First-principles data

Task: estimate the optB88-vdW//rev-vdW-DF2 result for the splitting of surface-bound NH into adsorbed hydrogen and nitrogen atoms on Al/Ni-terminated NiAl(110) (remark: not checked against measurements).
Answer: reaction energy with each species adsorbed separately 0.49 eV

Q: What does r2SCAN+rVV10 give for the reaction OH* + BuNH2 → C4H10N* + H2O (BuNH2 = butylamine) on amorphous SiO2 with 4.1 OH per nm² (1.45 nm² cell) (remark: not checked against measurements; one patch of a glass that a learned potential made; the gaseous product is hardly bound there; the slab has a lower form)?
A: The reaction energy before product desorption, relative to the separated reactants is 0.22 eV.

Q: What does RPBE//r2SCAN+rVV10 give for the reaction GeCl2(g) → GeCl2* (addition to dangling bonds; the Ge atom bridges the two sites) at neighbouring atoms of two dimers in one row (bare Ge and bare Ge) on clean Ge(001)-(2×1) (2.56 nm² cell) (remark: not checked against measurements)?
A: The E(product) − E(separated reactants) is -0.66 eV.

Q: What does optB88-vdW//rev-vdW-DF2 give for CH$_2$CO* + O* -> CHCO* + OH* on W (110) (remark: not checked against measurements)?
A: The reaction energy with each species adsorbed separately is 0.68 eV.

Q: What does optB88-vdW//r2SCAN+rVV10 give for the reaction OctPO3H2 → C8H18O3P* + H* (by O-H scission; OctPO3H2 = octylphosphonic acid) on clean Mo(110) surface (1.54 nm² cell) (remark: not checked against measurements)?
A: The reaction energy from the separated reactants to the adsorbed products, with the surface annealed is -3.92 eV.

Task: estimate the optB88-vdW//rev-vdW-DF2 result for the reaction CCHCO* → CCHC* + O* on Ir(211) (remark: not checked against measurements).
Answer: reaction energy with each species adsorbed separately -0.06 eV

Task: estimate the r2SCAN+rVV10 result for the reaction RuCp2 → C10H9Ru* + H* (by C-H scission; RuCp2 = bis(cyclopentadienyl)ruthenium) at a full inhibitor layer of butanethiol (bound by BuSH → C4H9S* + ½ H2; 5.7 per nm²), less one molecule per cell, on bare Ru(0001) (1.57 nm² cell) (remark: not checked against measurements).
Answer: reaction energy before product desorption, relative to the separated reactants 0.13 eV

Q: What does rev-vdW-DF2 give for the surface dissociation step CHNH* + * → HCN* + H* on Al/Ir-terminated IrAl(110) (remark: not checked against measurements)?
A: The reaction energy with each species adsorbed separately is 0.28 eV.